First-principles data

* amorphous In-Zn oxide (In:Zn = 1:2), Zn atom (bonded to 5 O at 1.98 to 2.19 Å), defect-free, quenched sample 3: LAK on r²SCAN geometries (remark: such values missed their lab check; a learned potential made the glass) ⁶⁷Zn quadrupolar coupling constant C_Q -7.1 MHz
* amorphous InGaZnO_x (In/Ga/Zn molar ratio 2/1/3), Zn atom (bonded to 4 O; 3.38 Å from the defect) at an O vacancy (charge 0; the missing O was bonded to 1 Ga and 3 Zn; nearest metals Ga at 1.6 Å, Zn at 1.7 Å, Zn at 1.9 Å, Zn at 2.4 Å and Zn at 3.4 Å): r2SCAN (remark: such values missed their lab check; a learned potential made the glass) ⁶⁷Zn quadrupolar coupling constant C_Q 14.3 MHz, EFG asymmetry parameter η 0.69
* low-density amorphous structure of InGaZnO4 at 5.53 grams per cubic centimetre, Zn atom (bonded to 4 O; 3.39 Å from the defect) at interstitial H (charge -1; as H on metal; nearest metals Ga at 1.5 Å, Ga at 2.7 Å, Ga at 2.8 Å, Ga at 3.2 Å and Zn at 3.3 Å): LAK on r²SCAN geometries (remark: such values missed their lab check; a learned potential made the glass; usually not the lowest form at this charge; includes a lasting rearrangement of the glass) ⁶⁷Zn quadrupolar coupling constant C_Q -23.9 MHz
* amorphous In-Ga-Zn oxide (In:Ga:Zn = 5:1:3), Zn atom (bonded to 4 O; 3.43 Å from the defect) at an O vacancy holding two H (charge 0; as two H on metals; the missing O was bonded to 2 In, 1 Ga and 1 Zn; nearest metals Zn at 2.1 Å, Ga at 2.1 Å, In at 2.2 Å, In at 2.3 Å and In at 3.4 Å): LAK on r²SCAN geometries (remark: such values missed their lab check; a learned potential made the glass) ⁶⁷Zn quadrupolar coupling constant C_Q -28.0 MHz
* amorphous In-Ga-Zn oxide (In:Ga:Zn = 1:3:2), Zn atom (bonded to 4 O; 3.15 Å from the defect) at an O vacancy (charge +2; the missing O was bonded to 1 In and 2 Ga; nearest metals In at 2.2 Å, Ga at 2.4 Å, Ga at 2.8 Å, Ga at 2.9 Å and Zn at 3.0 Å): HSE06 on r²SCAN geometries (remark: such values missed their lab check; a learned potential made the glass) ⁶⁷Zn quadrupolar coupling constant C_Q 14.7 MHz
* amorphous In-Ga-Zn oxide (In:Ga:Zn = 1:1:4), Zn atom (bonded to 4 O at 1.92 to 2.05 Å), defect-free, quenched sample 6: LAK on r²SCAN geometries (remark: such values missed their lab check; a learned potential made the glass) ⁶⁷Zn quadrupolar coupling constant C_Q 20.6 MHz
* amorphous InGaZnO_x (In/Ga/Zn molar ratio 1/3/6), Zn atom (bonded to 4 O; 3.71 Å from the defect) at an O vacancy (charge +2; the missing O was bonded to 1 Ga and 3 Zn; nearest metals Zn at 2.3 Å, Zn at 2.5 Å, Zn at 2.6 Å, Ga at 2.8 Å and Zn at 3.2 Å): r2SCAN (remark: such values missed their lab check; a learned potential made the glass; includes a lasting rearrangement of the glass) ⁶⁷Zn quadrupolar coupling constant C_Q -17.4 MHz, EFG asymmetry parameter η 0.67
* non-crystalline Ga-Zn oxide of metal composition Ga:Zn = 1:1, Zn atom (neighbours O at 1.93, 1.97, 2.23 and 2.35 Å; H at 1.66 Å; nearest metal Ga at 2.76 Å; 1.66 Å from the defect) at interstitial H (charge -1; as H on metal; nearest metals Zn at 1.7 Å, Ga at 1.8 Å, Zn at 2.6 Å, Ga at 2.7 Å and Zn at 2.7 Å): LAK on r²SCAN geometries (remark: such values missed their lab check; a learned potential made the glass; usually not the lowest form at this charge) ⁶⁷Zn quadrupolar coupling constant C_Q -23.4 MHz, EFG asymmetry parameter η 0.86